DFT results

DFT (PBE) predicts that tetragonal SnP (-1% biaxial strain parallel to (001)) has a density of states N(E) averaged over approximately E_F ± 0.2 eV of 0.250 states/eV per atom, an average v_F of 13.34 10⁵ m/s, a ΔE vs. the undeformed cell of 2.683 meV per atom and a mean in-plane normal stress in the tension-positive convention of -1.877 GPa. DFT (PBEsol) predicts that Pt2Pd2GeSi3 in Pm (+4.5% shear strain between [100] and [010]) has a density of states N(E) averaged over approximately E_F ± 0.2 eV of 0.250 states/eV per atom, a ΔE vs. the undeformed cell of 7.319 meV per atom and a σ_shear of 3.465 GPa. revPBE gives tetragonal zirconium oxide (ZrO₂) in P4₂/nmc, No. 137 ((001)-plane biaxial strain: -1.5%, cell clamped out of plane) a calculated band gap of 4.14 eV. As measured, unstrained ZrO2 (tetragonal, P42/nmc) has a band gap of 5.8 eV. DFT (PBEsol) gives Pb5STe4 in I4/mmm (-1% biaxial strain in the (001) plane) a lattice constant a of 4.450 angstrom, a unit-cell parameter c of 31.69 angstrom, a ρ_calc of 8.351 g/cm3, an average nearest-neighbor distance of 3.086 angstrom, a smallest first-neighbour distance of tellurium of 3.152 angstrom and a longest center-to-vertex distance in the Te coordination polyhedron of 3.302 angstrom.